AbA–BcB–CaC–BcB–AbA–BcB-stacked 6-layer WS2 slab, sites lettered from the bottom, anions in capitals; rev-vdW-DF2 with spin-orbit coupling (remark: not checked against measurements); average electrostatic potential at the atoms of layer 2 relative to those of layer 1 (layers numbered from the bottom): -51.7 mV; average electrostatic potential at the atoms of layer 3 relative to those of layer 2 (layers numbered from the bottom): -59.6 mV; average electrostatic potential at the atoms of layer 4 relative to those of layer 3 (layers numbered from the bottom): 59.7 mV; average electrostatic potential at the atoms of layer 5 relative to those of layer 4 (layers numbered from the bottom): 60.0 mV; average electrostatic potential at the atoms of layer 6 relative to those of layer 5 (layers numbered from the bottom): -67.9 mV